DFT results

Task: estimate the r²SCAN+U result for rhombohedral Ac₆PuO₁₂ [R3̄, no. 148].
Answer: average Ac Bader charge 2.26 e, average Pu Bader charge 2.65 e and average O Bader charge -1.35 e

Task: estimate the r²SCAN+rVV10 result for monoclinic Sr₃Hg₂P₄ [C2/m, no. 12].
Answer: cell volume per atom 24.4 Å³ per atom

Task: estimate the r2SCAN result for orthorhombic Cu₃AuGe [Cmcm, no. 63].
Answer: lightness in the CIE L*a*b* color space 82, a* (CIELAB colour) 6, CIE b* 8 and CIELAB chroma 10

Task: estimate the r2SCAN result for tetragonal NiRh₂Ir [I4/mmm, no. 139].
Answer: absorption cross section per unit volume of a small sphere in water from 400 to 700 nm 6.9 μm²/μm³ and absorption cross section per unit volume of a small sphere in water from 700 to 1350 nm 1.5 μm²/μm³

Q: What does r²SCAN+rVV10 give for cubic ordered CsIn₀.₅Ga₀.₅Br₃ [Fm3̄m, no. 225]?
A: The average Cs Bader charge is 0.87 e, the average In Bader charge is 1.46 e, the average Ga Bader charge is 0.74 e and the average Br Bader charge is -0.66 e.

Q: What does r2SCAN give for orthorhombic Ag₄Zn [Immm, no. 71]?
A: The cell volume per atom is 16.6 Å³ per atom.

Q: What does r2SCAN give for BaNiNpS3 [Cmcm]?
A: The net spin moment is 0.50 Bohr magnetons per atom.

Q: What does r²SCAN+U give for cubic Cu₃MgNi₄O₁₂ [Im3̄, no. 204]?
A: The absorption cross section per unit volume of a small sphere in water from 400 to 700 nm is 20 μm²/μm³ and the absorption cross section per unit volume of a small sphere in water from 700 to 1350 nm is 11 μm²/μm³.

Q: What does r2SCAN give for monoclinic Mg₂Ag₆Sn [C2/m, no. 12]?
A: The average Mg Bader charge is 1.58 e, the average Ag Bader charge is -0.46 e and the average Sn Bader charge is -0.40 e.

Task: estimate the r²SCAN+rVV10 result for rhombohedral Na₂CeBr₆ [R3̄, no. 148].
Answer: conduction-band density-of-states effective mass 42 m_e, effective density of states in the conduction band at 300 K 6.9e+21 cm⁻³, E_CB2 − E_CB1 0.17 eV, hole mass 3.7 m_e, hole DOS mass mdh 6.1 m_e and effective density of states for holes at T = 300 K 3.8e+20 cm⁻³

Q: What does r²SCAN+rVV10 shifted to the HSE06 gap give for rhombohedral PtSeS [R3̄m, no. 166]?
A: The calculated optical absorption onset relative to Eg is 0.67 eV, the energy at which direct absorption first reaches 10 per micrometre is 1.65 eV, the direct-transition absorption coefficient α(589 nm) is 40 per μm and the theoretical maximum power conversion efficiency of a 0.5 μm thick solar cell from direct absorption is 13.0 %.

Q: What does r2SCAN give for monoclinic Na₂HgGe₂S₆ [Cc, no. 9]?
A: The average QTAIM atomic volume of Na is 10.7 Å³, the average QTAIM atomic volume of Hg is 24.1 Å³, the average QTAIM atomic volume of Ge is 12.6 Å³ and the average QTAIM atomic volume of S is 33.0 Å³.